Calculated properties

At the r2SCAN+rVV10 level, the reaction S (adatom) + Ge (top layer) → S (top layer) + Ge (adatom) (an adatom's exchange into the top layer) on clean Si(001)-(2×1) with a top layer of Ge (in-plane supercell area 2.36 nm²) (remark: its electronic state is in doubt) shows a ZPE correction to the barrier of -0.04 eV.
At the optB88-vdW//rev-vdW-DF2 level, the reaction Mo(N(CH3)2)4(NH2)* → Mo(HN(CH3)2)(N(CH3)2)3(NH)* on Mo/N-terminated β-Mo2N(001) (remark: this method puts whole depositions too far uphill) shows an energy change of the surface reaction, each species adsorbed on its own of -0.37 eV.
According to ωB97M-V/SMD//B3LYP-D4 with 12 explicit outer waters plus a DLPNO-CCSD(T) correction found without them, the aqueous equilibrium [In(H2O)6]³⁺ + C2H2O2S²⁻ ⇌ [In(C2H2O2S)(H2O)4]⁺ + 2 H2O (ligand, in any protonation state: thioglycolate) (remark: the same calculation in ωB97M-V/SMD missed its lab check; the method's mean absolute error on like measurements is 2.3 log units) has a log10 of the complex formation constant at 25 °C of 19.0.
According to r2SCAN+rVV10, the reaction O-H* + HfCp2Cl2 → O-Hf(C5H5)Cl2* + CpH (HfCp2Cl2 = dichlorobis(cyclopentadienyl)hafnium) at a full inhibitor layer of bis(dimethylamino)dimethylsilane (bound by SiMe2(NMe2)2 + H* → SiC4H12N* + C2H7N; 2.1 per nm²) on a-SiO2 (4.1 OH/nm²) (in-plane cell area 1.45 nm²) (remark: one patch of a glass that a learned potential made; the slab has a lower form) has a length of the reacting H–C bond in the transition-state structure of 1.34 angstrom, a length of the reacting Hf–O bond in the transition-state structure of 2.33 angstrom, a length of the reacting O–H bond in the transition-state structure of 1.31 angstrom, a shortest of the 5 reacting Hf–C distances at the transition state of 2.51 angstrom and a longest reacting Hf–C distance at the TS (of 5) of 3.49 angstrom.
According to ωB97M(2)//PBE0-D3(BJ), the gas-phase reaction GeH3(NEt2) → GeH3 + NEt2 (remark: not checked against measurements) has an enthalpy of bond dissociation at 298 K of 297.0 kJ mol⁻¹.
According to RPBE//r2SCAN+rVV10, the reaction H2Se(g) → SeH* + H* (dissociative adsorption) at the two atoms of one dimer (bare Si and bare Si) on bare silicon (001) wafer surface, 2×1 reconstructed (in-plane supercell area 2.36 nm²) (remark: not checked against measurements) has an E_rxn (product vs. separated reactants) of -2.11 eV.
At the transition-state theory on r2SCAN+rVV10 level, the reaction TiI4 → TiI3* + I* on Ru (0001), bare (cell footprint 1.01 nm², gas pressure set to 10 Pa) (remark: this method missed its lab check on sticking probabilities; a lower path may exist; other bonds change too) shows a log10 of the net rate per site in s⁻¹ at 150 °C, ignoring competing reactions of 4.0, a log10 of the net rate per site in s⁻¹ at 250 °C, ignoring competing reactions of 4.0, a log10 of the net rate per site in s⁻¹ at 350 °C, ignoring competing reactions of 4.0 and a log10 of the net rate per site in s⁻¹ at 450 °C, ignoring competing reactions of 3.9.
According to r2SCAN + T-matrix and Boltzmann transport, Cr on Ge's site in diamond-cubic Ge in Fd-3m (charge -1, 3 unpaired electrons, no free-carrier scattering) (remark: this method missed its lab check on dopants that give free carriers; leaves out scattering by the defect's spin or reorientation) has a threshold defect concentration (10% decrease in lattice thermal conductivity κ_lat, 300 K) of 1.4e+18 cm^-3 and a threshold defect concentration (50% decrease in lattice thermal conductivity κ_lat, 300 K) of 4.4e+19 cm^-3.
At the ωB97M-V/SMD//B3LYP-D4 level, the aqueous reaction with reactants SiHF(SiH3)2 and H2O2 and products H2O and SiF(OH)(SiH3)2 (undissociated solutes at 1 mol L⁻¹ in pure water, no explicit solvent molecules) (remark: checked against only a few measurements) shows a ΔG_rxn at 25 °C of -432.6 kJ mol⁻¹ and an Eel(products) − Eel(reactants) of -450.7 kJ mol⁻¹.
According to harmonic transition-state theory on r2SCAN+rVV10//rev-vdW-DF2, HF* dissociation to F* and H* on Ru/Si-terminated RuSi(110) (CsCl structure) (remark: the same calculation in rev-vdW-DF2 missed its lab check on barriers) has a log₁₀ of the forward rate constant kf (s⁻¹) at 200 °C of 5.4, a log₁₀ of the forward rate constant kf (s⁻¹) at 300 °C of 6.3, a log₁₀ of the forward rate constant kf (s⁻¹) at 400 °C of 7.0, a base-10 logarithm of the per-site reverse rate constant in s⁻¹ at 300 °C and unit coverages of -0.5 and a log10 of the reactive sticking coefficient at 300 °C of -5.4.
At the r²SCAN level, the Σ17 (410)[001] symmetric tilt grain boundary in fcc Au shows a min. Au-Au interatomic distance, d_min of 2.70 angstrom.
At the rev-vdW-DF2//r2SCAN+rVV10 level, the reaction HfCl4 → HfCl3* + Cl* at a full inhibitor layer of butanethiol (bound by BuSH + OH* → C4H9S* + H2O; 5.7 per nm²), less one molecule per cell, on wurtzite CoO(0001) with 5.7 bridging OH per nm² (a model of cobalt's native oxide) (1.40 nm² cell) (remark: not checked against measurements; in the adsorbed product the ligand only bridges to the surface; other bonds change too; this method nearly closes the oxide's gap) shows a ΔE_rxn (separated reactants → adsorbed products) of -0.60 eV.